r2SCAN run on CaRhAsF in P4/nmm, V_Ca^{0}, 32-atom cell, μ_i = μ_i(pure element) (remark: doubtful) finished: E_f = 2.88 eV
PBEsol run on Sc6Si2Te3Se in P-1, Sc_Si^{0}, 36-atom cell, μ_i = μ_i(pure element) (remark: doubtful: the cell, or its vacuum, may be too small for this result) finished: E_f = 3.41 eV
HSE03 run on Co3Pd2 in P-6m2 finished: density of states within about 0.4 eV of the Fermi energy = 0.518 states/eV per atom, spin polarization near E_F = -54.13 %, highest spin moment of any atom = 2.296 μB
PBEsol run on 4H-zinc sulfide in P63mc, Ti_Zn (site 2 of 2), on 1 of 16 sublattice sites finished: M_tot per cell = 1.938 μB, highest spin moment of any atom = 1.319 μB
r2SCAN run on PdAu3Ag5Sn3 in P3m1, Cu_Pd, on 1 of 4 sublattice sites finished: substitution energy E_sub = 0.88 eV
HSE06 run on Mg4Hf4Sb3As in Amm2 finished: density of states within about 0.4 eV of the Fermi energy = 0.371 states/eV per atom, ΔH_mix relative to MgHfSb (I4/mmm) and MgHfAs (I4/mmm) = 13.12 meV/atom
r2SCAN+SOC run on Ti3AlC in Pm-3m, Bi substituting for Al, 1 in 8 finished: density of states within about 0.4 eV of the Fermi energy = 0.723 states/eV per atom
PBEsol run on palladium sulfide in P42/mmc, Se_S, 6.25% Se doping finished: theoretical HOMO-LUMO gap = 0.000 eV
rev-vdW-DF2 run on Hf4SnSe8Te2 in P3m1, Br_Te (site 1 of 2), on 1 of 6 sublattice sites (remark: doubtful: it includes the strain energy of another functional's geometry) finished: substitution energy E_sub = -1.02 eV
PBEsol run on TaCo6Al5 in Cmmm finished: magnetization M = 0.17 μB/atom
LDA run on ScBiSb2Se6 in Cm finished: theoretical E_gap = 0.64 eV
PET-MAD-S 1.6+D3(BJ) (machine-learned potential) run on MgCd2S3(10-10) surface in P-3m1, d_slab = 6.5 Å finished: γ_surf = 1.20 J/m^2